DFT results

crystal & space group & case & functional & result \\
\hline
ZrMo$_2$O$_5$ & Pm-3n & - & r²SCAN & mean atomic volume 12.1 A^3/atom \\
BiBeNiO$_4$ & Pnma & - & r²SCAN+U & maximum atomic magnetic moment μ$_{max}$ 1.03 Bohr magnetons; spontaneous magnetization 0.14 T; magnetic energy difference ΔE = E$_{other}$ − E$_{FM}$ (lowest-energy other order) 8.4 meV per magnetic atom \\
BiNi$_2$AlO$_6$ & P4/nmm & - & r²SCAN+U+rVV10 & ρ$_{calc}$ 7.01 g/cc; energy above the convex hull of competing phases 222 meV atom⁻¹; N(E$_F$) 0.28 per eV per atom \\
Y$_2$(CN$_2$)$_3$ & C2/m & - & HSE & calculated E$_{gap}$ 3.57 eV \\
Ga$_2$Sn$_2$O$_6$(N$_2$O$_2$) & Pnnm & - & r²SCAN+rVV10 & mean atomic volume 13.2 A^3/atom \\
Cu$_3$HfO$_5$ & P-1 & - & r²SCAN & formation enthalpy -1.70 eV per atom \\
TlSr$_4$Hf$_{12}$TaO$_{32}$ & P1 & - & HSE & net magnetic moment μ 0.00 μ_B/atom \\
La$_3$V$_4$O$_{12}$ & I4/mmm & double counting: following, bands: r2scan, kelvin: 600 & r²SCAN+DMFT at 600 K, paramagnetic & calculated paramagnetic-phase band gap from dynamical mean-field theory 0.0 eV \\
Na4FeOsW2O12 & P-1 & - & r²SCAN+U & ρ$_{calc}$ 6.71 g/cc; energy above the convex hull of competing phases 44 meV atom⁻¹ \\
Bi$_3$RhZrIr$_3$O$_{14}$ & R-3m & - & r²SCAN & B$_0$ 213 GPa \\
Ir$_2$PdGe & I4/mcm & - & r²SCAN & mean atomic volume 14.5 A^3/atom \\
Sr4ON2 & P2/m & - & r²SCAN & formation enthalpy -1.33 eV per atom \\